Calculated properties

V_N + O near the Si$_{2}$N$_{2}$O/Si(001) interface, 0.2 Å into the Si from interface 1
functional: TASK
remark: one site in one model; the same calculation in HSE06 missed its lab check
transition level above valence band of Si (+1/0): 0.55 eV

N on O's site near the interface of SiO2 on Si(001), 0.5 Å into the amorphous SiO2 from interface 2, at a site bonded to 2 Si
functional: r²SCAN
remark: one site in one model; the same calculation in HSE06 missed its lab check
transition level above valence band of Si (0/-1): 0.02 eV

V_O+F near the interface of the Al-doped HfO$_{2}$/SiO$_{2}$ stack on Si(001), 0.5 Å into the amorphous SiO2 from interface 2, the first interface of SiO2 with HfO2
functional: HISS
remark: one site in one model; one charge is only metastable; the passivant doesn't stay bonded at the defect; the same calculation in HSE06 missed its lab check
transition level above valence band of Si (0/-1): -1.00 eV

an O vacancy near the interface of Hf0.5Zr0.5O2/SiO2 on Si(001), 1.1 Å into the amorphous Hf0.5Zr0.5O2 from interface 2, the first interface of SiO2 with Hf0.5Zr0.5O2, at a site bonded to 1 Hf + 2 Zr
functional: HISS
remark: one site in one model; a metastable level in HSE06; not converged with the cell's size; a lower structure may be missing; the same calculation in HSE06 missed its lab check
transition level above valence band of Si (+2/+1): 1.05 eV

interstitial F near the Si$_{4}$O$_{5}$N$_{2}$/Si(001) interface, 0.6 Å into the amorphous Si4O5N2 from interface 2, bonded to 1 Si at charge +1, bonded to 1 Si at charge -1
functional: HISS
remark: one site in one model; one charge is only metastable; includes a wider rearrangement of the stack; its rebonding leaves an atom further out short of a bond; the defect moves or rebonds away from this site; the same calculation in HSE06 missed its lab check
transition level above valence band of Si (0/-1): 1.45 eV